formula, space group, system, theory, remark, result
pristine aluminum (111) substrate, -, "surface Al atom (bonded to 6 Al, and to N of the adsorbate; 0.4 Å above the adsorbate-free surface's top heavy atom) beside intact adsorbed pyridine, 0.91 nm⁻² coverage", r2SCAN on r2SCAN+rVV10 geometries, -, Q_Bader of Al (ground state) 0.60 e; atoms-in-molecules (AIM) charge on Al with the core vacancy present and its charge counted -0.60 e
aluminum arsenide, -, "Ge(Al) center, charge +1, atom: Al with 4 As at 2.45 to 2.49 Å, 4.0 Å from the defect", DFT (r2SCAN), -, QTAIM atomic charge of Al in the ground state 2.01 e; Bader charge difference Δq of Al (defective minus pristine crystal) 0.00 e
clean NiAl(110) slab, -, "surface Al atom (bonded to 6 Ni and 4 Al, and to Se of the adsorbate; level with the adsorbate-free surface's top heavy atom; one of 2 alike) beside reacted H2Se (split into Se (on Al and Ni) and 2 × H (on Ni)), 1.08 nm⁻² coverage", r2SCAN on r2SCAN+rVV10 geometries, other products may be lower, Q_Bader of Al (ground state) 1.68 e; atoms-in-molecules (AIM) charge on Al with the core vacancy present and its charge counted 0.17 e
aluminum nitride, -, "O(N)–Si(Al), in the q = 0 charge state", DFT (r2SCAN), -, q_Bader(Al) for one atom 2.1 Å from the defect center 2.41 e; q_Bader(Al) for one atom 2.2 Å from the defect center 2.41 e; q_Bader(Al) for one atom 2.3 Å from the defect center 2.41 e; q_Bader(N) for one atom 2.6 Å from the defect center -2.38 e; q_Bader(N) for one atom 2.7 Å from the defect center -2.38 e; q_Bader(N) for one atom 2.8 Å from the defect center -2.41 e
amorphous Al₂O₃ surface with OH at an areal density of 7.2 nm⁻², -, "surface Al atom (bonded to 6 O; 3.6 Å below the adsorbate-free surface's top heavy atom) beside reacted F2 (split into 2 × F (on Al)), 0.90 nm⁻² coverage", r2SCAN on r2SCAN+rVV10 geometries, "one small patch, and a learned potential made the glass; the surface is metastable, as it has a lower form; other products may be lower", Q_Bader of Al (ground state) 2.51 e; atoms-in-molecules (AIM) charge on Al with the core vacancy present and its charge counted 2.99 e
molybdenum mononitride, Pnma, "Al diffusion via vacancies, replacing molybdenum, paired with a molybdenum vacancy, with b < c < a", DFT (r2SCAN), a structure wasn't relaxed in its final electronic state, q_Bader(Al) at the transition state 2.52 e; magnetic moment of Al at the transition state 0.01 μB; relaxation volume ΔV_rel at the transition state -3.4 Å3; d_min(Al-N) at the TS 1.97 angstrom
hafnium nitride, Fm3̄m, interstitial Al diffusion, DFT (r2SCAN), -, "Bader charge on Al in the most stable configuration 0.02 e; m_Al, lowest-energy state 0.0 μB; ground-state relaxation volume 24.0 Å3; shortest Al-N distance in the lowest-energy state 1.76 angstrom"
Nb2N, P-31m, Al migration by the interstitial mechanism, DFT (r2SCAN), -, "Bader charge on Al in the most stable configuration 0.48 e; m_Al, lowest-energy state 0.0 μB; ground-state relaxation volume 18.3 Å3; shortest Al-Nb distance in the lowest-energy state 2.38 angstrom; shortest Al-N distance in the lowest-energy state 2.82 angstrom"
rhombohedral perovskite lanthanum aluminate, -, "V(Al) center, charge -3, atom: Al with 6 O at 1.81 to 1.92 Å, 3.8 Å from the defect", DFT (r2SCAN), -, QTAIM atomic charge of Al in the ground state 2.51 e; Bader charge difference Δq of Al (defective minus pristine crystal) -0.01 e
Al interstitial in a-Si₄O₅N₂, -, "for q = +2, averaged over cells with only the lowest-energy site of each counted", DFT (r2SCAN), a learned potential made the glass; charge or spin leaves the guest in some cells, q_Bader(Al) 1.72 e; total magnetization 1 μB
NiSi, Pnma, "Al on Si's site, MnP type structure, 96-site supercell", DFT (r2SCAN), -, Al Bader charge 1.91 e; closest Al-Ni contact 2.37 angstrom; offset Δr(Al) from the lattice site 0.10 angstrom; number of nearest neighbors of the Al atom 8; defect relaxation volume 1.5 Å3; lowest eigenvalue of the elastic dipole tensor 1.3 eV
clean RuAl(110) slab, -, "surface Al atom (bonded to 6 Ru and 3 Al, and to In of the adsorbate; 0.2 Å below the adsorbate-free surface's top heavy atom) beside intact adsorbed InMe3, 1.00 nm⁻² coverage", r2SCAN on r2SCAN+rVV10 geometries, "at best metastable, as a reacted form is lower", Q_Bader of Al (ground state) 1.72 e; atoms-in-molecules (AIM) charge on Al with the core vacancy present and its charge counted 0.24 e